Simulation summary

DFT-LDA predicts that Fe2Si3Y3 [Cmcm] (compare: mixture) has a band gap calculated within the local density approximation of 0.00 eV.
DFT-LDA predicts that LaMgSn2 [I-42m] (compare: mixture) has a band gap calculated within the local density approximation of 0.00 eV.
DFT-LDA predicts that La3NSi [Pnma] (compare: mixture) has a band gap calculated within the local density approximation of 0.00 eV.
DFT-LDA gives DyTl [Pm-3m] (compare: structure) (remark: 4f levels left out) a band gap calculated within the local density approximation of 0.00 eV.
DFT-LDA predicts that mullite-type Bi2Fe4O9 (compare: mixture) has a band gap calculated within the local density approximation of 0.19 eV. When Bi2Fe4O9 (Pbam) is measured, the band gap is 2.1 eV (approximate value).
DFT-LDA predicts that Zr3V3C [Fd-3m] (compare: mixture) has a band gap calculated within the local density approximation of 0.00 eV.
DFT-LDA predicts that Heusler Au2InZr (compare: mixture) has a band gap calculated within the local density approximation of 0.00 eV.